Relaxed structures from a DFT study of interstitial H near the interface of SiO2 on Ge(001)

They can include metastable forms and reference structures, such as a clean host or a free molecule. Learned potentials proposed many of the starting structures, and made any amorphous part.

A periodic cell (Ge96H5O71Si30, charge -1), relaxed in r2SCAN:
202
Lattice="11.3532 0 0 0 11.3532 0 -0.0758 -0.4005 28.642" pbc="T T T"
O 0.102 5.687 0.251
O 5.729 11.327 0.313
Ge 9.89 10.141 0.643
Ge 7.086 6.918 0.766
Ge 10.384 4.412 0.881
Ge 3.723 3.721 1.018
Ge 4.62 10.122 1.01
Ge 6.782 1.163 1.113
Ge 2.087 1.869 1.061
Ge 1.218 6.806 1.092
Ge 8.516 5.48 2.136
Ge 11.244 8.586 2.119
Ge 0.145 2.747 2.268
Ge 5.766 8.395 2.252
Ge 2.934 11.319 2.334
Ge 8.54 11.307 2.286
Ge 5.526 2.78 2.38
Ge 2.786 5.498 2.403
Ge 9.898 7.041 3.569
Ge 1.406 9.863 3.612
Ge 9.984 1.373 3.666
Ge 7.108 4.153 3.664
Ge 4.287 6.99 3.661
Ge 7.18 9.804 3.715
Ge 4.285 1.294 3.871
Ge 1.401 4.14 3.86
Ge 2.802 8.4 5.032
Ge 8.508 2.729 5.085
Ge 5.685 5.567 5.09
Ge 11.285 5.619 5.096
Ge 8.541 8.365 5.122
Ge 0.002 11.247 5.078
Ge 2.828 2.705 5.231
Ge 5.724 11.191 5.162
Ge 7.13 1.298 6.549
Ge 9.892 4.18 6.523
Ge 1.402 7.004 6.516
Ge 7.085 6.973 6.535
Ge 4.222 9.788 6.511
Ge 9.955 9.813 6.524
Ge 1.383 1.281 6.573
Ge 4.28 4.158 6.561
Ge 11.304 2.73 7.928
Ge 2.796 5.546 7.928
Ge 5.63 8.364 7.924
Ge 2.8 11.193 7.949
Ge 8.506 11.197 7.942
Ge 5.663 2.69 7.952
Ge 8.471 5.547 7.968
Ge 11.33 8.383 7.961
Ge 9.909 1.293 9.341
Ge 7.044 9.786 9.347
Ge 4.225 1.263 9.365
Ge 1.386 4.121 9.37
Ge 7.069 4.113 9.387
Ge 4.222 6.952 9.355
Ge 9.896 6.964 9.395
Ge 1.383 9.801 9.395
Ge 11.293 -0.113 10.773
Ge 2.777 2.65 10.777
Ge 8.474 2.655 10.771
Ge 5.614 5.513 10.775
Ge 11.297 5.506 10.79
Ge 2.81 8.364 10.769
Ge 8.425 8.365 10.78
Ge 5.608 11.166 10.777
Ge 7.051 1.22 12.176
Ge 1.363 1.258 12.249
Ge 9.896 4.044 12.206
Ge 4.215 4.065 12.183
Ge 1.391 6.956 12.164
Ge 7.004 6.952 12.218
Ge 4.192 9.767 12.242
Ge 9.826 9.85 12.163
Ge 8.425 5.464 13.535
Ge 11.303 8.46 13.475
Ge 5.643 2.612 13.58
Ge 2.786 5.482 13.562
Ge 8.383 -0.178 13.684
Ge 11.272 2.619 13.689
Ge 5.552 8.324 13.683
Ge 2.728 11.14 13.67
Ge 9.924 6.943 14.762
Ge 4.181 1.232 15.017
Ge 7.055 4.04 14.997
Ge 1.318 4.157 15.032
Ge 9.829 1.209 15.147
Ge 4.108 6.907 15.089
Ge 1.323 9.718 15.129
Ge 6.955 9.727 15.139
Ge 0.361 6.125 16.173
Ge 8.689 8.385 16.231
Ge 3.019 2.951 16.268
Ge 5.425 5.249 16.326
Ge 2.205 7.793 16.34
Ge 8.783 3.016 16.391
Ge 5.514 -0.158 16.517
Ge 10.952 10.84 16.513
H 9.866 4.083 16.552
O 4.179 4.133 16.929
O 9.886 9.486 16.912
O 6.643 0.915 17.386
O 8.282 7.482 17.701
O 2.425 2.273 17.823
O 6.326 5.662 17.823
O 10.864 6.006 17.757
H 2.498 8.102 17.809
O 4.573 10.454 17.872
O 8.386 2.684 18.111
O 5.786 8.165 18.088
O 11.194 -0.041 18.235
Si 6.919 7.044 18.412
Si 7.066 1.896 18.591
O 1.348 4.514 18.728
Si 5.161 9.384 18.93
O 5.897 2.932 18.983
Si 2.219 3.215 19.103
Si 0.178 5.541 19.137
O 8.902 10.447 19.454
Si 10.508 10.668 19.547
O 3.57 3.774 19.774
O 0.822 6.813 19.913
O 4.044 8.777 19.92
O 11.096 9.207 19.907
O 6.315 10.017 19.858
O 7.327 1.093 19.97
O 7.231 6.994 20.03
O 10.437 4.805 20.066
Si 5.111 3.66 20.157
O 1.503 2.387 20.305
Si 7.587 10.89 20.261
O 5.598 5.146 20.489
O 10.803 0.301 20.809
Si 0.521 8.136 20.785
Si 6.885 5.848 21.121
O 8.094 4.785 21.247
O 9.533 2.585 21.25
Si 9.589 4.203 21.279
Si 3.429 8.325 21.327
O 1.89 8.815 21.337
O 3.397 6.703 21.479
O 5.231 2.906 21.603
Si 1.612 2.858 21.848
Si 10.449 1.413 21.904
O 1.674 4.501 21.851
O 7.778 10.713 21.86
O 11.085 7.642 22.125
Si 2.687 5.63 22.468
O 4.265 9.017 22.539
O 0.377 2.13 22.579
O 2.916 2.349 22.645
O 6.511 6.372 22.627
O 10.332 4.601 22.675
Si 4.27 3.198 22.873
O 9.688 0.674 23.145
O 3.885 4.754 23.14
Si 8.203 0.064 23.23
O 5.014 0.058 23.519
O 1.803 6.524 23.494
O 7.288 1.373 23.629
Si 0.413 7.37 23.575
Si 4.421 9.933 23.859
Si 9.938 5.137 24.131
O 8.348 5.318 24.116
Si 7.096 6.32 24.141
O 5.038 2.64 24.17
O 0.679 8.805 24.248
Si 5.795 1.234 24.277
O 7.986 10.368 24.428
O 10.724 6.501 24.46
O 7.613 7.793 24.524
O 2.967 10.173 24.499
O 5.524 9.309 24.879
H 8.291 2.176 25.056
Si 7.123 9.198 25.147
O 10.229 4.048 25.318
Si 1.711 9.505 25.267
O 6.161 5.752 25.36
O 6.051 0.985 25.873
O 8.313 2.382 26.019
O 0.904 10.615 26.124
O 2.324 8.352 26.216
Si 9.297 3.727 26.587
H 9.779 8.16 26.557
O 7.503 9.251 26.718
Si 6.778 2.049 26.835
O 6.032 3.47 26.761
Si 6.559 5.021 26.77
O 8.192 4.862 26.852
Si 8.739 8.543 27.543
Si 0.864 10.885 27.737
Si 2.539 8.404 27.819
O 9.979 3.216 27.912
O 1.714 0.874 28.022
O 6.015 5.756 28.089
O 7.29 1.581 28.24
H 4.005 3.683 28.224
O 4.034 8.9 28.151
O 8.228 7.245 28.333
O 10.754 -0.329 28.396
O 2.186 6.957 28.399
O 1.517 9.54 28.414

A periodic cell (Ge96H5O71Si30, charge -1), relaxed in r2SCAN:
202
Lattice="11.3532 0 0 0 11.3532 0 -0.0758 -0.4005 28.642" pbc="T T T"
O 0.11 5.712 0.273
O 5.727 11.281 0.306
Ge 9.871 10.133 0.675
Ge 10.392 4.413 0.848
Ge 7.071 6.896 0.751
Ge 3.727 3.724 1.004
Ge 4.603 10.101 1.001
Ge 6.779 1.151 1.053
Ge 2.086 1.875 1.063
Ge 1.226 6.81 1.12
Ge 8.538 5.488 2.116
Ge 11.248 8.588 2.138
Ge 5.753 8.372 2.242
Ge 2.939 -0.03 2.332
Ge 0.143 2.76 2.263
Ge 5.541 2.775 2.34
Ge 8.511 11.313 2.292
Ge 2.794 5.488 2.409
Ge 7.119 4.153 3.635
Ge 9.903 7.037 3.573
Ge 1.414 9.872 3.617
Ge 9.987 1.371 3.653
Ge 4.29 6.979 3.667
Ge 7.167 9.793 3.705
Ge 4.306 1.3 3.853
Ge 1.407 4.133 3.862
Ge 2.812 8.402 5.032
Ge 8.518 2.735 5.07
Ge 5.703 5.559 5.082
Ge 11.298 5.621 5.096
Ge 8.544 8.367 5.117
Ge 0.009 11.256 5.076
Ge 2.846 2.703 5.224
Ge 5.732 11.193 5.156
Ge 7.144 1.3 6.538
Ge 9.902 4.18 6.517
Ge 1.415 7.006 6.515
Ge 7.097 6.97 6.532
Ge 4.234 9.791 6.51
Ge 9.964 9.815 6.517
Ge 1.398 1.283 6.57
Ge 4.296 4.156 6.556
Ge 5.681 2.69 7.949
Ge 11.32 2.734 7.924
Ge 2.814 5.549 7.925
Ge 5.644 8.364 7.92
Ge 2.814 11.195 7.949
Ge 8.521 11.2 7.936
Ge 8.487 5.549 7.966
Ge -0.01 8.387 7.957
Ge 9.926 1.294 9.338
Ge 7.063 9.784 9.342
Ge 4.243 1.263 9.363
Ge 1.405 4.122 9.368
Ge 7.086 4.115 9.386
Ge 4.238 6.955 9.357
Ge 9.915 6.965 9.393
Ge 1.399 9.802 9.394
Ge 11.309 -0.114 10.771
Ge 2.795 2.651 10.775
Ge 8.492 2.658 10.769
Ge 5.631 5.515 10.776
Ge 11.316 5.505 10.788
Ge 2.824 8.365 10.774
Ge 8.44 8.359 10.78
Ge 5.628 11.162 10.772
Ge 7.067 1.219 12.17
Ge 1.382 1.256 12.247
Ge 9.916 4.043 12.208
Ge 4.233 4.066 12.185
Ge 7.022 6.947 12.227
Ge 1.406 6.952 12.169
Ge 4.218 9.764 12.244
Ge 9.845 9.844 12.16
Ge 8.437 5.447 13.544
Ge 11.31 8.448 13.481
Ge 5.657 2.605 13.579
Ge 2.808 5.483 13.569
Ge 8.4 -0.18 13.675
Ge 11.291 2.615 13.689
Ge 5.571 8.318 13.696
Ge 2.752 11.137 13.663
Ge 9.921 6.935 14.776
Ge 4.191 1.236 15.022
Ge 7.075 4.012 15.011
Ge 1.334 4.158 15.033
Ge 9.851 1.196 15.142
Ge 4.131 6.897 15.112
Ge 1.359 9.699 15.112
Ge 6.976 9.738 15.142
Ge 0.362 6.115 16.178
Ge 8.701 8.397 16.247
Ge 3.036 2.961 16.279
Ge 5.453 5.228 16.341
Ge 2.214 7.778 16.35
Ge 8.792 2.97 16.421
Ge 5.503 -0.175 16.518
Ge 10.998 10.825 16.48
H 9.865 4.041 16.614
O 9.954 9.456 16.9
O 4.21 4.118 16.974
O 6.594 0.865 17.484
O 2.426 2.295 17.838
O 6.399 5.628 17.825
O 10.852 5.968 17.76
O 8.253 7.571 17.754
H 2.487 8.102 17.821
O 4.529 10.401 17.837
O 8.409 2.596 18.149
O 5.688 8.071 18.099
O 11.269 -0.046 18.203
Si 6.904 7.039 18.426
Si 7.068 1.865 18.642
O 1.4 4.566 18.77
Si 5.122 9.344 18.899
O 5.943 2.945 19.043
Si 2.222 3.229 19.118
Si 0.179 5.552 19.146
O 8.913 10.523 19.307
Si 10.52 10.706 19.493
O 6.344 9.972 19.746
O 3.581 3.708 19.852
O 0.785 6.853 19.903
O 11.043 9.245 19.935
O 4.037 8.826 19.969
O 7.29 1.063 20.055
O 10.451 4.803 20.086
O 7.203 7.015 20.051
Si 5.132 3.669 20.193
Si 7.605 10.835 20.169
O 1.452 2.414 20.297
O 5.581 5.162 20.526
O 10.754 0.357 20.758
Si 0.481 8.163 20.787
Si 6.868 5.882 21.154
O 9.479 2.628 21.287
Si 9.587 4.252 21.312
O 8.086 4.823 21.262
Si 3.388 8.336 21.345
O 1.855 8.838 21.334
O 3.359 6.71 21.461
O 5.297 2.92 21.665
Si 1.578 2.873 21.841
O 7.851 10.548 21.756
Si 10.416 1.444 21.879
O 1.643 4.514 21.866
O 11.051 7.659 22.123
H 6.88 1.826 22.401
Si 2.651 5.653 22.468
O 0.351 2.126 22.573
O 2.909 2.362 22.599
O 4.196 8.991 22.598
O 10.332 4.637 22.7
O 6.49 6.391 22.659
Si 4.241 3.222 22.88
Si 8.19 -0.031 23.1
O 9.612 0.677 23.086
O 3.858 4.772 23.133
O 7.077 1.319 23.224
O 4.899 0.043 23.547
O 1.782 6.563 23.486
Si 0.38 7.397 23.576
Si 4.327 9.911 23.916
O 8.361 5.381 24.117
O 4.989 2.635 24.18
Si 9.945 5.155 24.176
Si 7.09 6.346 24.177
O 0.626 8.841 24.235
Si 5.69 1.211 24.285
O 7.806 10.461 24.369
O 10.712 6.54 24.475
O 7.555 7.854 24.529
O 2.886 10.189 24.55
O 5.442 9.324 24.941
Si 7.048 9.242 25.167
O 10.277 4.098 25.348
Si 1.627 9.508 25.303
O 6.177 5.749 25.39
O 6.209 0.969 25.765
O 8.39 2.401 26.003
O 2.243 8.341 26.229
O 0.815 10.606 26.164
Si 9.288 3.652 26.559
H 9.748 8.188 26.552
Si 6.981 2.051 26.742
O 6.084 3.414 26.74
O 7.517 9.353 26.7
Si 6.605 4.964 26.781
O 8.233 4.865 26.868
Si 8.715 8.585 27.539
Si 2.511 8.403 27.828
Si 0.831 10.888 27.778
O 10.04 3.232 27.903
O 1.704 0.867 28.027
O 6.02 5.682 28.103
O 4.008 8.914 28.121
O 7.308 1.482 28.181
H 3.999 3.686 28.208
O 8.135 7.301 28.292
O 2.197 6.959 28.428
O 1.493 9.536 28.434
O 10.745 -0.315 28.478

A periodic cell (Ge96H5O71Si30, charge +1), relaxed in r2SCAN:
202
Lattice="11.3532 0 0 0 11.3532 0 -0.0758 -0.4005 28.642" pbc="T T T"
O 11.334 5.654 0.311
O 5.654 11.243 0.36
Ge 9.841 10.118 0.648
Ge 6.952 6.873 0.819
Ge 10.254 4.355 0.856
Ge 6.697 1.12 1.104
Ge 2.003 1.84 1.104
Ge 3.645 3.684 1.059
Ge 1.124 6.77 1.094
Ge 4.529 10.06 1.056
Ge 11.179 8.56 2.141
Ge 8.425 5.443 2.163
Ge 0.05 2.736 2.285
Ge 5.674 8.355 2.324
Ge 8.459 11.275 2.29
Ge 5.45 2.73 2.397
Ge 2.703 5.475 2.412
Ge 2.859 11.29 2.373
Ge 9.816 7.016 3.577
Ge 1.333 9.828 3.641
Ge 9.906 1.336 3.672
Ge 7.023 4.107 3.681
Ge 4.192 6.945 3.699
Ge 7.108 9.783 3.736
Ge 4.211 1.266 3.898
Ge 1.316 4.124 3.869
Ge 8.458 2.716 5.108
Ge 5.631 5.548 5.118
Ge 11.22 5.62 5.111
Ge 2.749 8.392 5.078
Ge 8.484 8.359 5.14
Ge 11.302 11.242 5.103
Ge 2.761 2.7 5.242
Ge 5.67 11.183 5.19
Ge 9.836 4.175 6.535
Ge 1.337 6.991 6.538
Ge 7.03 6.968 6.548
Ge 4.172 9.783 6.539
Ge 9.896 9.806 6.539
Ge 1.327 1.28 6.591
Ge 7.074 1.288 6.567
Ge 4.217 4.142 6.575
Ge 11.267 2.748 7.946
Ge 5.598 8.374 7.948
Ge 5.631 2.707 7.978
Ge 2.769 5.563 7.956
Ge 8.432 5.56 7.982
Ge 11.298 8.405 7.986
Ge 2.763 11.211 7.971
Ge 8.476 11.216 7.969
Ge 4.192 1.277 9.38
Ge 9.877 1.318 9.361
Ge 1.353 4.136 9.384
Ge 7.038 4.132 9.405
Ge 4.192 6.972 9.379
Ge 9.86 6.976 9.401
Ge 1.351 9.822 9.415
Ge 7.012 9.801 9.363
Ge 5.6 -0.148 10.8
Ge 11.28 -0.07 10.798
Ge 2.77 2.692 10.798
Ge 8.46 2.695 10.794
Ge 5.603 5.549 10.799
Ge 11.292 5.552 10.81
Ge 2.793 8.402 10.789
Ge 8.421 8.408 10.802
Ge 7.042 1.261 12.194
Ge 4.205 4.103 12.202
Ge 9.886 4.089 12.217
Ge 1.379 7.001 12.189
Ge 6.997 6.987 12.227
Ge 9.816 9.892 12.185
Ge 1.352 1.298 12.264
Ge 4.178 9.807 12.254
Ge 11.3 8.514 13.503
Ge 5.648 2.665 13.6
Ge 2.792 5.536 13.579
Ge 8.44 5.527 13.561
Ge 2.738 -0.153 13.696
Ge 8.394 -0.116 13.708
Ge 11.287 2.694 13.709
Ge 5.563 8.38 13.693
Ge 9.93 7.001 14.8
Ge 4.191 1.291 15.041
Ge 7.06 4.093 15.001
Ge 1.336 4.22 15.059
Ge 4.119 6.958 15.095
Ge 1.319 9.779 15.144
Ge 6.961 9.779 15.146
Ge 9.835 1.284 15.159
Ge 0.38 6.186 16.197
Ge 3.04 3.017 16.3
Ge 5.451 5.316 16.341
Ge 8.695 8.456 16.261
Ge 8.792 3.096 16.404
Ge 2.225 7.862 16.355
Ge 5.534 -0.105 16.53
Ge 10.967 10.931 16.544
H 9.87 4.166 16.563
O 4.199 4.207 16.942
O 9.889 9.58 16.894
O 6.682 0.949 17.386
O 8.297 7.589 17.746
O 2.434 2.316 17.831
O 6.391 5.718 17.806
O 10.884 6.047 17.768
H 2.524 8.166 17.821
O 4.576 10.484 17.849
O 8.379 2.756 18.11
O 5.777 8.197 18.107
O 11.169 0.028 18.27
Si 6.936 7.104 18.439
Si 7.075 1.944 18.595
O 1.353 4.546 18.734
Si 5.147 9.424 18.936
O 5.875 2.942 18.982
Si 2.209 3.242 19.126
Si 0.182 5.568 19.159
O 8.896 10.457 19.507
Si 10.504 10.699 19.578
O 3.563 3.782 19.804
O 0.82 6.842 19.932
O 4.029 8.83 19.93
O 11.109 9.239 19.895
O 6.296 10.083 19.852
O 7.358 1.143 19.97
O 10.44 4.82 20.076
O 7.233 7.038 20.053
Si 5.11 3.686 20.164
O 1.475 2.412 20.313
Si 7.572 10.937 20.27
O 5.604 5.178 20.448
Si 0.512 8.168 20.798
O 10.79 0.316 20.852
Si 6.877 5.87 21.123
O 8.091 4.811 21.241
O 9.524 2.612 21.285
Si 9.589 4.236 21.302
Si 3.415 8.357 21.336
O 1.879 8.849 21.352
O 3.387 6.735 21.481
O 5.256 2.958 21.624
Si 10.444 1.444 21.932
Si 1.601 2.882 21.86
O 1.663 4.524 21.855
O 7.697 10.785 21.89
O 11.059 7.685 22.129
Si 2.667 5.664 22.471
O 0.377 2.147 22.606
O 2.924 2.372 22.63
O 6.472 6.364 22.627
O 4.252 9.047 22.553
O 10.322 4.629 22.699
Si 4.262 3.241 22.871
O 3.869 4.789 23.143
O 9.662 0.697 23.173
Si 8.226 0.014 23.263
O 1.775 6.555 23.489
O 5.027 0.068 23.55
Si 0.379 7.392 23.582
O 7.283 1.402 23.734
Si 4.392 9.94 23.886
O 8.318 5.323 24.112
Si 7.054 6.304 24.143
O 5.014 2.676 24.185
Si 9.912 5.147 24.165
O 0.654 8.828 24.258
Si 5.68 1.25 24.388
H 7.818 1.946 24.398
O 10.69 6.528 24.467
O 7.561 7.788 24.515
O 2.943 10.202 24.527
O 7.946 10.363 24.465
O 5.487 9.322 24.916
Si 7.08 9.17 25.175
Si 1.682 9.516 25.285
O 10.18 4.077 25.359
O 6.112 5.735 25.356
O 5.979 1.015 25.945
O 8.185 2.447 25.991
O 2.301 8.358 26.226
O 0.862 10.605 26.163
Si 9.164 3.681 26.555
H 9.677 7.953 26.631
O 7.472 9.193 26.742
Si 6.507 5.028 26.785
Si 6.802 2.1 26.855
O 5.96 3.488 26.865
O 8.138 4.909 26.886
Si 8.679 8.476 27.592
Si 2.468 8.356 27.832
Si 0.827 10.862 27.774
O 9.871 3.198 27.905
O 1.68 0.849 28.066
O 5.937 5.823 28.07
O 3.968 8.793 28.224
O 7.225 1.542 28.274
H 3.924 3.626 28.263
O 2.05 6.908 28.373
O 1.473 9.508 28.443
O 10.737 -0.339 28.483
O 8.143 7.326 28.57

A periodic cell (Ge96H5O71Si30, charge +1), relaxed in r2SCAN:
202
Lattice="11.3532 0 0 0 11.3532 0 -0.0758 -0.4005 28.642" pbc="T T T"
O -0.002 5.689 0.358
O 5.656 11.222 0.361
Ge 9.819 10.102 0.683
Ge 6.952 6.858 0.804
Ge 10.289 4.372 0.889
Ge 4.519 10.05 1.044
Ge 6.702 1.115 1.066
Ge 2.009 1.843 1.114
Ge 3.652 3.688 1.055
Ge 1.145 6.783 1.153
Ge 8.45 5.465 2.166
Ge 11.183 8.567 2.173
Ge 0.065 2.737 2.31
Ge 5.665 8.337 2.311
Ge 8.441 11.278 2.304
Ge 5.469 2.732 2.375
Ge 2.717 5.462 2.44
Ge 2.869 11.291 2.379
Ge 9.829 7.017 3.602
Ge 9.909 1.331 3.678
Ge 7.037 4.114 3.67
Ge 4.203 6.939 3.715
Ge 1.343 9.839 3.657
Ge 7.098 9.771 3.734
Ge 4.235 1.269 3.891
Ge 1.332 4.113 3.895
Ge 8.466 2.719 5.108
Ge 5.648 5.542 5.125
Ge 11.235 5.615 5.128
Ge 2.758 8.392 5.088
Ge 8.486 8.36 5.148
Ge 11.309 11.246 5.115
Ge 5.677 11.179 5.194
Ge 2.785 2.691 5.253
Ge 9.847 4.17 6.544
Ge 4.182 9.781 6.549
Ge 9.906 9.803 6.546
Ge 1.343 1.277 6.601
Ge 7.086 1.284 6.569
Ge 4.236 4.137 6.585
Ge 1.351 6.989 6.551
Ge 7.043 6.962 6.558
Ge 5.649 2.701 7.988
Ge 11.283 2.744 7.954
Ge 2.786 5.559 7.966
Ge 8.447 5.556 7.992
Ge 5.61 8.37 7.956
Ge 11.309 8.401 7.996
Ge 2.775 11.206 7.982
Ge 8.489 11.213 7.975
Ge 4.208 1.27 9.39
Ge 9.892 1.312 9.368
Ge 1.371 4.13 9.392
Ge 7.054 4.128 9.415
Ge 4.207 6.967 9.391
Ge 9.877 6.969 9.413
Ge 1.365 9.817 9.426
Ge 7.03 9.792 9.369
Ge 11.295 -0.076 10.806
Ge 2.788 2.687 10.808
Ge 8.479 2.692 10.802
Ge 5.62 5.544 10.811
Ge 11.311 5.544 10.819
Ge 2.809 8.396 10.803
Ge 8.435 8.397 10.814
Ge 5.621 11.196 10.805
Ge 7.059 1.256 12.199
Ge 4.225 4.096 12.214
Ge 9.908 4.081 12.227
Ge 1.395 6.992 12.2
Ge 7.016 6.974 12.247
Ge 9.833 9.883 12.191
Ge 1.37 1.291 12.271
Ge 4.207 9.797 12.262
Ge 11.308 8.498 13.512
Ge 5.667 2.654 13.612
Ge 2.817 5.535 13.591
Ge 8.459 5.506 13.58
Ge 2.766 -0.16 13.691
Ge 8.416 -0.116 13.708
Ge 11.309 2.688 13.721
Ge 5.588 8.374 13.716
Ge 9.93 6.994 14.819
Ge 7.09 4.062 15.026
Ge 4.2 1.289 15.051
Ge 1.356 4.221 15.067
Ge 4.148 6.944 15.12
Ge 1.36 9.759 15.124
Ge 9.862 1.268 15.166
Ge 6.989 9.793 15.157
Ge 0.389 6.182 16.201
Ge 3.062 3.025 16.314
Ge 8.714 8.469 16.284
Ge 8.812 3.05 16.448
Ge 5.49 5.295 16.361
Ge 2.243 7.85 16.365
Ge 5.532 -0.114 16.539
Ge 11.029 10.912 16.514
H 9.882 4.123 16.631
O 9.985 9.534 16.873
O 4.238 4.191 16.977
O 6.631 0.933 17.463
O 2.44 2.341 17.847
O 6.471 5.686 17.811
O 10.877 6.025 17.765
O 8.266 7.678 17.798
H 2.522 8.171 17.831
O 4.553 10.431 17.818
O 5.68 8.095 18.119
O 11.286 0.011 18.232
O 8.412 2.668 18.155
Si 6.925 7.099 18.457
Si 7.076 1.922 18.653
O 1.385 4.591 18.768
Si 5.127 9.383 18.912
O 5.932 2.982 19.04
Si 2.214 3.264 19.14
Si 0.181 5.59 19.166
O 8.925 10.577 19.308
Si 10.531 10.745 19.52
O 6.362 10.018 19.729
O 3.577 3.752 19.852
O 0.795 6.889 19.911
O 11.043 9.271 19.924
O 4.036 8.889 19.983
O 7.297 1.107 20.051
O 10.439 4.853 20.094
O 7.218 7.056 20.075
Si 5.127 3.71 20.199
Si 7.617 10.879 20.176
O 1.447 2.443 20.31
O 5.583 5.207 20.497
O 10.763 0.376 20.794
Si 0.476 8.199 20.797
Si 6.865 5.907 21.163
O 9.488 2.654 21.276
Si 9.581 4.278 21.32
O 8.076 4.841 21.265
O 1.845 8.883 21.339
Si 3.378 8.379 21.355
O 3.348 6.753 21.461
O 5.296 2.972 21.672
O 7.85 10.589 21.762
Si 10.413 1.476 21.902
Si 1.572 2.907 21.857
O 1.635 4.549 21.865
O 11.037 7.689 22.125
H 6.872 1.86 22.439
Si 2.641 5.692 22.47
O 0.347 2.161 22.593
O 2.909 2.401 22.605
O 4.173 9.026 22.619
O 10.311 4.647 22.721
O 6.468 6.396 22.667
Si 4.236 3.267 22.888
Si 8.178 -0.005 23.12
O 9.592 0.722 23.107
O 3.85 4.816 23.136
O 7.049 1.329 23.252
O 1.765 6.596 23.488
O 4.846 0.074 23.573
Si 0.356 7.415 23.581
Si 4.297 9.935 23.944
O 8.332 5.385 24.142
O 4.984 2.675 24.187
Si 9.918 5.168 24.196
Si 7.061 6.352 24.187
Si 5.652 1.235 24.3
O 0.592 8.857 24.256
O 7.797 10.472 24.383
O 10.69 6.553 24.48
O 7.526 7.86 24.535
O 2.862 10.185 24.606
O 5.425 9.352 24.958
Si 7.03 9.251 25.169
Si 1.591 9.503 25.334
O 10.229 4.123 25.39
O 6.141 5.759 25.403
O 6.157 0.983 25.785
O 8.329 2.421 26.042
O 0.77 10.585 26.216
O 2.186 8.322 26.262
Si 9.229 3.674 26.586
H 9.657 8.013 26.616
O 7.498 9.33 26.711
Si 6.919 2.06 26.768
O 6.027 3.426 26.785
Si 6.547 4.975 26.794
O 8.177 4.889 26.918
Si 8.651 8.532 27.57
Si 0.79 10.859 27.824
O 9.963 3.224 27.938
Si 2.44 8.359 27.857
O 1.66 0.841 28.083
O 5.942 5.699 28.112
O 7.221 1.466 28.21
O 3.945 8.834 28.184
H 3.926 3.635 28.259
O 2.094 6.915 28.448
O 8.036 7.362 28.467
O 1.448 9.506 28.486
O 10.72 -0.331 28.565
